| formula | system | functional | remark | log10 θ$_{mol}$,eq (fractional, non-reactive) at 400 °C |
|---|---|---|---|---|
| amorphous Si$_{3}$N$_{4}$ film surface with NH$_{2}$ and NH site densities of 4.3 and 4.3 nm⁻², respectively | MoO2Cl2 adsorbed on a full inhibitor layer of phenol (bound by phenol → C6H5O* + H*; 1.7 per nm²), 1.16 nm² surface unit cell, gas-phase pressure of 10 Pa | transition-state theory on rev-vdW-DF2//r2SCAN+rVV10 | not checked against measurements; one patch of a glass that a learned potential made; the slab has a lower form; with estimated vibrations | -4.3 |